At the r²SCAN level, Ti2WGa2 [P4/mbm] shows a worst-axis resistivity scaling figure of merit ρ0 × λ of 16.1 ×10⁻¹⁶ Ω m².
According to HSE, monoclinic La2Se3 [P21/m] has a calculated smallest direct band-gap energy Eg,dir of 1.40 eV and a calculated fundamental gap including spin–orbit effects of 1.37 eV. Measurements on La2Se3 (I-43d) find a band gap of 2.3 eV.
At the r²SCAN level, hexagonal Zr3Ni2In3 [P-62m] shows a real part of the dielectric function at 633 nm of 3.0 and an imaginary part of the dielectric function at 633 nm of 22.
At the r²SCAN level, monoclinic Sc8Ag2In [C2/m] shows an atomic volume of 22.8 A^3/atom.